DFT results

- La3MnAlSe7 in P63: r2SCAN mean spins with what they induce (Mn) 4.93 μB
- Li2MnNpS4 in P2/m: HSE06 computed band gap 1.81 eV
- Cs2SnAs in Pbcm: r2SCAN+rVV10 states at the Fermi level per eV per atom of its element (Sn 5s) 0.029, states at the Fermi level per eV per atom of its element (Sn 5p) 0.22, states at the Fermi level per eV per atom of its element (As 4s) 0.001, states at the Fermi level per eV per atom of its element (As 4p) 0.079
- Y4GaSi3 in Pmm2: r2SCAN states at the Fermi level 0.49 per eV per atom
- C14H12BrN5O2 in P-1: r2SCAN + spin-orbit coupling valence spin splitting 0.00 meV, valence spin splitting coefficient α 0.00 eV Å, conduction spin splitting 0.00 meV, conduction spin splitting coefficient α 0.00 eV Å
- Ti3Ru2Au in P4/mmm: r2SCAN plasma frequency 4.02 eV, rms Fermi velocity 3.66 ×10⁵ m/s, resistivity times mean free path 12.2 ×10⁻¹⁶ Ω m², lowest plasma frequency 3.31 eV, highest plasma frequency 4.33 eV, resistivity times mean free path along best axis 10.9 ×10⁻¹⁶ Ω m²
- Mo2Ga4Al3 in C2/m: r2SCAN electrons per atom (filled shells, Mo 4d) 5.7, band centre from the Fermi level (filled shells, Mo 4d) -2.67 eV, electrons per atom (filled shells, Ga 4s) 0.9, band centre from the Fermi level (filled shells, Ga 4s) -7.45 eV, electrons per atom (filled shells, Ga 4p) 2.2, band centre from the Fermi level (filled shells, Ga 4p) -4.71 eV
- Pd8Cu2Te in C2/m: r2SCAN electrons per atom (filled shells, Te 5p) 3.8, band centre from the Fermi level (filled shells, Te 5p) -5.52 eV
- Ta2V4Ga3N3 in C2/c: r2SCAN formation energy -0.82 eV per atom
- Cs3PbCo2F9 in P-3m1: r2SCAN+U sizes of spin moments (with spin-orbit coupling, Co) 2.64 μB
- BaAlGe3 in Fmm2: r2SCAN absorption of a small sphere in water (400 to 700 nm) 11 μm²/μm³, absorption of a small sphere in water (700 to 1350 nm) 4.7 μm²/μm³
- Ba3TlBr in P2_1/m: HSE06 computed band gap 0.00 eV
- Sr6Ge2ON in Fm-3m: r2SCAN+rVV10 interband ε2 (3 eV) 8.2, interband ε2 (5 eV) 5.0
- ZrZn22 in Fd-3m: r2SCAN mean Bader charge (Zr) 1.36 e, mean Bader charge (Zn) -0.06 e
- Ba3LuPd2O9 in P63/mmc: r2SCAN site moments (Pd) 0.15 μB
- K3VTe2Se2 in Fmm2: r2SCAN+rVV10 field gradient Vzz (Se) -3.24 ×10²¹ V/m², field gradient's asymmetry (Se) 0.24